Computed values

At the HSE06-D3(BJ)//r2SCAN+rVV10 level, the etch step (*N)2SiF2 + PF3(g) → (*N)SiF3 + *N(PF2) (PF3 breaking the Si-N back bond; once the site has reacted with 1 HF; the site also has a dative bond to *NH2) on β-Si3N4(0001) with 6.0 NH2 and 6.0 NH per nm² (1.50 nm² cell) (remark: not checked against measurements; other bonds change too) shows a product energy relative to the separated reactants of 1.02 eV and a net energy change from non-interacting reactants to product at the preferred site among those tested of 0.36 eV.
According to PBEsol ΔSCF on r2SCAN+rVV10 geometries, a surface Hf atom (bonded to 6 O, and to N of the adsorbate; 0.9 Å below the adsorbate-free surface's top heavy atom) beside the adsorbed product of the step O-H* + O-Hf(NMe2)3* → (O)2Hf(NMe2)2* + HNMe2 (earlier: Hf(NMe2)4 binds at O-H and loses NMe2 as HNMe2) on hydroxylated monoclinic HfO2(001), with 7.6 bridging OH per nm² (coverage 0.95 per nm²) (remark: its lab check passed, but had no case like this; its calibration, in a metal, may not carry over; the product may have lower forms; less sure for a transition metal in a compound) has a Hf 4f7/2 binding energy (referenced to the vacuum level of the adsorbate-free surface, calibrated to one measured line) of 20.95 eV.
At the r2SCAN+rVV10 level, MoCl5 adsorbed on Si(110), with one H on each top Si atom (coverage 0.80 per nm², intact) (remark: the gap nearly closes, so it's sensitive to the cell and method) shows a smallest interatomic distance between non-bonded adsorbate Mo and surface H atoms of 2.94 Å and a largest change in Mo-Cl bond length on adsorption of 0.077 Å.
According to r²SCAN, an O atom (bonded to 1 In and 2 Ga at 1.84 to 2.19 Å) in amorphous In-Ga oxide (In:Ga = 1:5) (defect-free, quenched sample 8) (remark: such values missed their lab check; a learned potential made the glass) has an electric quadrupole coupling constant C_Q of the O-17 nucleus of 5.52 MHz and an EFG asymmetry parameter η of 0.47.
At the r²SCAN level, the Sn_{Ta} defect in Aurivillius-phase strontium bismuth tantalate (space group Cmc21) shows an unpaired electron number in the q = +1 state of 0.0, an unpaired electron number in the q = 0 state of 1 and an unpaired electron number in the q = -1 state of 0.0.
At the HISS level, interstitial H atom in the vicinity of the a-La2O3/a-SiO2 interface (3.5 Å into the amorphous SiO2 from interface 2, bonded to 1 O at charge +1, bonded to 1 Si at charge -1) (remark: one site in one model; a metastable level in HSE06; includes a wider rearrangement of the stack; the same calculation in HSE06 missed its lab check) shows a +1/0 trap level above the valence band edge of amorphous La2O3 of 5.31 eV.
According to PBEsol on HSE06 geometries, a nearest-neighbor C_{O}–Mg_{Zr} pair in monoclinic zirconia (space group P21/c) (charge -1, spin 1/2, on the O site with 3 Zr at a mean 2.09 Å, about C1 symmetry, nucleus: Zr with 6 O at 2.10 to 2.29 Å and 1 C at 2.38 Å, 2.38 Å from the atom with the most spin) (remark: this charge is never the stable one; the isotropic part is numerically unsure by about 3 MHz; the isotropic part lacks core polarization) has an a_iso(⁹¹Zr) of -45.3 MHz.
At the RPBE on rescaled r2SCAN geometries level, the Al-S pair (Al on Mo's site and S on Mo's site) in Mo (space group Im-3m) (108-site supercell, 4.62 Å apart, on lattice sites 4.46 Å apart, sharing 2 host neighbours) (remark: the same calculation in r2SCAN missed its lab check on indium's pairs in Cu and Ag; may not be converged with the k-mesh) shows a binding energy (positive for attraction) of -0.018 eV.
According to PBEsol, the band of the Hf-N stretch of N bonded to two C and Hf (mixed with the skeletal bend at N bonded to two C and Hf; the lower in wavenumber of 2 such; one mode per cell) at the reacting site before the step O-Hf(C5H5)(NMe2)2* → O-HfH(C5H5)(NMe2)* + MeN=CH2 (earlier: HfCp(NMe2)3 binds at O-H and loses NMe2 as HNMe2) on α-cristobalite SiO2(101) surface with 4.9 single silanol groups per nm² (1.6 nm² cell) (remark: not checked against measurements; rough, from few k-points) has an in-plane IR intensity per cell (x + y) of 13 km/mol.
At the r²SCAN level, a nearest-neighbor Cd_{Ga}–Cd_{Ga} pair in wurtzite gallium nitride (space group P63mc) (net spin 2 μB at charge 0 and 1 μB at charge -1) (remark: this method missed its lab check) shows a transition level ε(0/−1) measured from the VBM of 0.25 eV and a transition level ε(0/−1) measured down from the CBM of 2.12 eV.
According to PBEsol on r2SCAN+rVV10 geometries, a polar o-phase (Pca21) ZrO2 (100) film with 6 layers of metal ions and vacuum on both sides (polar axis c, 1×2 cell, bare, doped with 2 Ga for Zr and 1 O vacancy per 51 Å² cell, dopants in the outermost cation layer) (remark: not checked against measurements; the doped film is only metastable) has an E_sol per Ga (β-Ga2O3 → monoclinic ZrO2) of -0.176 eV per Ga and a Δ(E_vac,near − E_vac,far) on doping (faces near to and far from the dopants) of 0.35 eV.
At the B3LYP-D4/C-PCM with 12 explicit outer waters level, the [Co(HSO4)(H2O)5]²⁺ complex in water (octahedral, singlet, ligand bound by 1 sulfuryl O, protonated at sulfuryl O; ligand, in any protonation state: sulfate) shows a mean bond length from Co to the ligand's sulfuryl O of 1.941 Å, a Co–water bond distance (avg.) of 1.912 Å, a number of hydrogen bonds donated to outer-sphere water molecules of 9 and a number of H-bonds accepted by the solute from the outer waters of 1.
According to DD-RSH-CAM + a hydrogenic model with r2SCAN's band mass, the K_{i} defect in rock-salt lead selenide (space group Fm-3m) (remark: a lower state may be missing; the guest may have taken a host atom's site; spin-orbit coupling matters here, and is left out; this method missed its lab check) has a transition level ε(+1/0) measured from the VBM of 0.54 eV and a transition level ε(+1/0) measured down from the CBM of 0.00 eV.
According to HSE06 ΔSCF on r2SCAN+rVV10 geometries, a C atom (bonded to H, N and C; one of 2 alike) of intact adsorbed pyridine on (100)-oriented Si0.5Ge0.5 in the 2×1 dimer reconstruction with one chemisorbed Cl at every dimer atom (coverage 0.82 per nm²) (remark: one random arrangement of the alloy; a bond of the surface opens; less sure, as electrons probably drifted into a level that the hole pulls down) has a C 1s binding energy (referenced to the vacuum level of the adsorbate-free surface, calibrated to one measured line) of 292.00 eV.
At the r2SCAN on HSE06 geometries level, a nearest-neighbor F_{O}–Y_{Hf} pair in HZO (space group Pc) (polar orthorhombic phase, Hf and Zr in alternate (001) planes, charge +1, spin 1/2, on the O site with 2 Hf and 1 Zr at a mean 2.11 Å, about C1 symmetry, nucleus: Y with 1 F at 2.20 Å and 6 O at 2.20 to 2.35 Å, part of the defect, 2.35 Å from the atom with the most spin) (remark: a lower, rearranged state exists) shows a net spin within the atom's Voronoi cell of -0.002 electrons.
According to rev-vdW-DF2//r2SCAN+rVV10, the reaction TiCl4 → TiCl3* + Cl* (dissociative adsorption) on adsorbate-free anatase TiO2(101) (1.16 nm² cell) (remark: not checked against measurements) has an adsorption energy prior to reaction (negative values indicate binding) of -1.37 eV and a reaction energy ΔE (separated reactants → product) of -1.39 eV.
At the HSE06 level, F on O's site next to interstitial H in HfSiO4 (space group I41/amd) (charge +1, spin 1/2, about C1 symmetry, nucleus: O with 1 Si at 1.64 Å, 1 H at 1.82 Å and 2 Hf at 2.14 to 2.29 Å, 1.82 Å from the atom with the most spin) (remark: this charge is never the stable one) shows a l = 1 component of the spin population in the atom's PAW sphere of 0.098 electrons.
At the r2SCAN+rVV10//rev-vdW-DF2 level, the reaction Mo((CH3)3CN)2(N(CH3)2)2* → Mo((CH3)3CN)2(CH3NCH2)(N(CH3)2)* + H* on Mo/Si-terminated tetragonal MoSi2(110) (remark: the same calculation in rev-vdW-DF2 missed its lab check) shows an activation barrier relative to the adsorbed reactant of 0.42 eV and an apparent activation energy relative to the gas-phase reactant of -2.89 eV.
According to r2SCAN on HSE06 geometries, a nearest-neighbor Hf_{La}–O_{i} pair in hexagonal lanthanum oxide (space group P-3m1) (charge +2, spin 1/2, about C1 symmetry, nucleus: La with 7 O at 2.32 to 2.73 Å, 2.65 Å from the atom with the most spin) (remark: the isotropic part lacks core polarization) has a ¹³⁹La isotropic hyperfine coupling constant of 16.8 MHz and an anisotropic ¹³⁹La hyperfine coupling constant b (A∥ = a + 2b) of 19.5 MHz.
According to r2SCAN molecular dynamics, the recoil ejection of AlF from the surface of reconstructed amorphous Al2O3 with OH, then OH replaced by F at 3.6 per nm² (kick along the outward normal to the group AlF as a whole with ligands that it shared with its neighbours, which has 4 Al-O and 1 F-Al bonds to the surface and whose Al lies 2.39 Å below the highest atom, 1.11 nm² cell at 0 K, one trajectory after a recoil of 28.56 eV) (remark: a learned potential made the glass) has a local moment μ(AlF) (within atomic spheres, t = 42.89 fs) of 0.16 μ_B, a local moment μ(AlF) (within atomic spheres, t = 51.81 fs) of 0.33 μ_B, a local moment μ(AlF) (within atomic spheres, t = 63.55 fs) of 0.11 μ_B, a local moment μ(AlF) (within atomic spheres, t = 74.8 fs) of 0.09 μ_B and a local moment μ(AlF) (within atomic spheres, t = 87.94 fs) of 0.08 μ_B.
At the r2SCAN+rVV10 on rescaled rev-vdW-DF2 geometries level, a single I-for-Ru substitution in the uppermost atomic plane of Ru(10-11) (I relaxes off the site) (remark: the same calculation in rev-vdW-DF2 missed its lab check on pure metals; metastable, as the impurity lies lower away from the site) shows an I_Ru defect formation energy with chemical potentials fixed by gas-phase HI minus ½ H2 for I and the elemental solid for Ru of -1.72 eV and a ΔE_seg (this site minus the equivalent site at 4.4 Å depth) of -5.51 eV.
At the r2SCAN+rVV10 level, polar orthorhombic (Pca21) Hf0.5Zr0.5O2 with N on 3.12% of the anion sites and compensating vacancies on 1.56% of the O sites ((111) film at +2% biaxial strain, one quasi-random Hf16Zr16O61N2 cell, single domain, axis 1 the long one and 3 along the polarization as counted from fluorite) (remark: not checked against measurements) shows a piezoelectric modulus e33 of -1.18 C/m2, a piezoelectric modulus e31 of -2.21 C/m2, a piezoelectric modulus e32 of -1.70 C/m2, a piezoelectric modulus e15 of -0.37 C/m2 and a piezoelectric modulus e24 of 0.63 C/m2.
According to r2SCAN+rVV10//rev-vdW-DF2, gaseous TiC8Cl3H17N2 in the saturated vapor over solid Ti2(iPr-amd)2Cl6 (molecular crystal, space group P21/c, 2 formula units per primitive cell) (remark: the same calculation in rev-vdW-DF2 missed its lab check on differences between like compounds; melting and decomposition are ignored) has an equilibrium mole fraction at the temperature corresponding to a vapor pressure of 1 mmHg of 1.
According to r2SCAN on an unrelaxed geometry taken from a crystal, gaseous Ti(iPr-amd)2Cl2 (from the crystal with space group P21/c, 8 formula units per primitive cell, hypothetical packing copied from the Zr analogue) has an E[S = 1] − E[S = 0] of 145 kJ mol⁻¹.
According to HSE06 on r2SCAN geometries, an O atom (bonded to 1 Ga and 3 Zn; 2.31 Å from the defect) at interstitial H (charge -1; as H on metal; nearest metals Ga at 1.5 Å, Zn at 2.1 Å, Ga at 2.7 Å, Zn at 2.9 Å and Ga at 3.1 Å) in Ga-Zn-O in the amorphous phase (Ga:Zn at. ratio 1:1) (remark: such values missed their lab check; a learned potential made the glass; usually not the lowest form at this charge) has an electric quadrupole coupling constant C_Q of the O-17 nucleus of -2.49 MHz.
At the binary-encounter-Bethe (BEB) theory on G0W0 levels//ωB97X-D3(BJ) level, gaseous PMe2(NEt2) (name: (diethylamino)dimethylphosphine) (remark: not checked against measurements) shows an electron energy at the peak of the ionisation cross section of 70 eV.
According to PBEsol (partly with r2SCAN force constants) + T-matrix, the As_{i} defect in 4H-silicon carbide (4H polytype, charge +5) (remark: not checked against measurements; the defect's scattering is probably a little low; a charged defect's resonance can depend on the cell's size; from a small supercell, whose images affect the defect strongly) has a first (lowest) phonon-scattering resonance frequency, from phase shifts, whether sharp or broad of 6.3 THz.
According to PBEsol on HSE06 geometries, a nearest-neighbor Al_{Y}–Al_{Y} pair in cubic yttrium oxide (charge +1, spin 1/2, on the Y site with 6 O at a mean 2.28 Å and the Y site with 6 O at a mean 2.28 Å, about C1 symmetry) (remark: a lower, rearranged state exists) has an integrated spin density summed over all Al sites of -0.01 electrons, an integrated spin density summed over all O sites of 1.02 electrons and an integrated spin density summed over all Y sites of -0.01 electrons.
According to LAK on r2SCAN geometries, a Zn atom (bonded to 4 O; 2.41 Å from the defect) at interstitial H (charge -1; as a hydroxyl; nearest metals Zn at 2.4 Å, Zn at 2.5 Å, Zn at 2.6 Å, Zn at 2.7 Å and In at 2.8 Å) in amorphous In-Ga-Zn-O (In:Ga:Zn = 1:1:2) (remark: such values missed their lab check; a learned potential made the glass; it may ionize in a larger cell; metals trap two of the electrons, and in HSE06 such forms are almost never as stable as charge +1) has a C_Q (e²qQ/h) of ⁶⁷Zn of -31.1 MHz.
According to r2SCAN+rVV10//rev-vdW-DF2, SiH3Cl(ads) on (Co,Si)-terminated CoSi(100) with CO(ads) already present at 3.4 nm⁻² (1.17 nm² cell) (remark: the same calculation in rev-vdW-DF2 missed its lab check on clean surfaces; it may split as it lands; the slab's lower magnetic state isn't used) has an adsorption energy ΔE_ads (exothermic negative) of -1.89 eV.
According to B3LYP-D4/C-PCM with 12 explicit outer waters, the [Zr(C2H4NO2)(OH)2(H2O)3]⁺ cation in water (pentagonal bipyramidal, singlet, ligand bound by 1 amine N and 1 carboxyl O; ligand, in any protonation state: glycinate) has an average Zr–O bond distance for coordinated carboxy groups of 2.156 Å, a mean Zr–N_amine distance of 2.385 Å, an average zirconium–hydroxide bond distance of 2.053 Å, a Zr–water bond distance (avg.) of 2.248 Å, a number of hydrogen bonds donated to outer-sphere water molecules of 7 and a number of H-bonds accepted by the solute from the outer waters of 5.
According to r²SCAN, an O atom (of a hydroxyl; neighbours Ga at 1.91 Å (which has 4 O), Zn at 2.06 Å (4 O), Zn at 2.15 Å (4 O); H at 0.980 Å; 0.98 Å from the defect) at interstitial H (charge -1; as a hydroxyl; nearest metals Ga at 2.4 Å, Zn at 2.4 Å, Zn at 2.5 Å, Zn at 2.6 Å and Zn at 2.7 Å) in Ga-Zn-O in the amorphous phase (Ga:Zn at. ratio 1:2) (remark: such values missed their lab check; a learned potential made the glass; metals trap two of the electrons, and in HSE06 such forms are almost never as stable as charge +1) has an electric quadrupole coupling constant C_Q of the O-17 nucleus of -5.43 MHz and an EFG asymmetry parameter η of 0.84.